Computed values

Task: estimate the LDA result for the (101) surface of LaNi4Si2 in I4/mcm (5.1 Å film).
Answer: E_vac − E_F 3.58 eV

Task: estimate the LDA result for the (1 1 0) face of InTeS in Cmcm, orthorhombic (slab thickness = 11.3 Å).
Answer: E_vac − E_F 5.14 eV

Q: What does HSE06 give for the (100) surface of WPt5 in Cmmm (5.8 Å film)?
A: The E_vac − E_F is 5.30 eV.

Q: What does r2SCAN give for the (1 1 0) face of Ti₂TaNbC₄ in P4mm, tetragonal (slab thickness = 11.0 Å)?
A: The E_vac − E_F is 3.70 eV.

Q: What does PBEsol give for the (112̄0) face of BaCuSi in P6̄m2, hexagonal (slab thickness = 8.2 Å)?
A: The E_vac − E_F is 2.97 eV.

Task: estimate the WC result for the (1 0 1) face of Zr₂Sn in I4/mmm, tetragonal (slab thickness = 13.8 Å).
Answer: E_vac − E_F 2.78 eV

Q: What does PBEsol give for the (001) surface of MgIr2O6 in P42/mnm (13.9 Å film)?
A: The E_vac − E_F is 5.79 eV.

Q: What does r2SCAN give for the (101̄0) face of Sc₃PtZn₃Si₂ in P6̄2m, hexagonal (slab thickness = 11.3 Å)?
A: The E_vac − E_F is 3.34 eV.

Q: What does HSE06 give for the (1 1 0) face of Zr₅AgIn₄ in P4/mmm, tetragonal (slab thickness = 8.8 Å)?
A: The E_vac − E_F is 3.89 eV.

Q: What does LDA give for the (0 0 1) face of CaMgGe in Pnma, orthorhombic (slab thickness = 12.4 Å)?
A: The E_vac − E_F is 2.55 eV.

Q: What does HSE06 give for the (1 0 1) face of Co₄Zn in I4/m, tetragonal (slab thickness = 8.9 Å) (remark: doubtful: the cells may be in different spin or electronic states, so their differences needn't come from the stated change)?
A: The E_vac − E_F is 4.07 eV.

Q: What does vdW-DF-C09 give for the (101̄0) face of ScZr₃Ru₄ in R3̄m, rhombohedral (slab thickness = 5.3 Å)?
A: The E_vac − E_F is 3.33 eV.

Task: estimate the HSE06 result for a (010) film of Ba₃SnCl₂ (about 10 Å thick, orientation given in the ordered crystal's axes, with lead in place of the outermost barium) (remark: doubtful: this k-mesh is coarse for a metal).
Answer: E_vac − E_F 4.22 eV

Task: estimate the HISS result for the (001) surface of YCu4P2 in P42/mnm (7.5 Å film).
Answer: E_vac − E_F 3.60 eV

Task: estimate the r2SCAN result for the (0 1 0) face of Ca₂RuSi₂ in C2/m, monoclinic (slab thickness = 8.5 Å).
Answer: E_vac − E_F 3.33 eV

Q: What does HSE12s give for the (101̄0) face of Zr₃Pt₂AuAl₃ in P6̄2m, hexagonal (slab thickness = 17.7 Å)?
A: The E_vac − E_F is 3.60 eV.

Q: What does LDA give for the (0 1 0) face of FeCo₅Al₆ in Cmmm, orthorhombic (slab thickness = 18.0 Å)?
A: The E_vac − E_F is 5.07 eV.

Task: estimate the r2SCAN result for the (11-20) surface of SrPtGa in P-6m2 (10.8 Å film).
Answer: E_vac − E_F 3.29 eV

Task: estimate the SG4 result for a sheet of TaSn₂S₂Se₄ in C2/m, monoclinic (1 layer thick).
Answer: E_vac − E_F 5.21 eV

Q: What does PBEsol give for the (1 1 0) face of MgScZr in I4mm, tetragonal (slab thickness = 11.3 Å)?
A: The E_vac − E_F is 3.53 eV.

Q: What does MS-B86bl give for a (110) film of Zr₂NbIn (~12 Å thick, outermost In replaced by Pb)?
A: The E_vac − E_F is 4.14 eV.

Task: estimate the PBEsol result for the (11-20) surface of Mn2Fe5Co in P3m1 (4.9 Å film) (remark: doubtful: the cells may differ in a second way, such as a distortion that only some of them made, so their differences needn't come from the stated change).
Answer: E_vac − E_F 4.16 eV

Task: estimate the HISS result for a (10-10) film of TaCrGe (about 12 Å thick, orientation given in the ordered crystal's axes, with zirconium in place of the outermost tantalum) (remark: doubtful).
Answer: E_vac − E_F 3.98 eV

Task: estimate the LDA result for the (0 1 0) face of TiRu₃P₂ in Pmc2₁, orthorhombic (slab thickness = 6.8 Å).
Answer: E_vac − E_F 3.76 eV